Simulation summary

[DFT-PBEsol] ordered Cs₁.₅Rb₀.₅TeCl₄Br₂ [P4̄m2, no. 115]: energy of formation = -1.34 eV/atom
[r2SCAN+D3(BJ)-ATM] gallium orthotantalate [Cmmm, no. 65], S incorporated on the O sublattice (next to 1 Ga and 2 Ta), sublattice concentration 1/16: substitution energy = 4.33 eV
[DFT-PBEsol] Fe8Pt3Ni [Pmmm], neutral Ni vacancy, 48-atom cell: density of states within about 0.4 eV of the Fermi level = 1.120 states/eV per atom, spin polarisation near the Fermi level = -29.39 %, net spin moment of the cell = 90.62 μB, largest spin moment on one atom = 2.766 μB
[DFT-PBEsol] Cd₂ZnTe₃ [C2, no. 5], (100)-oriented surface, 20.2 Å thick layer: electron affinity = 4.06 eV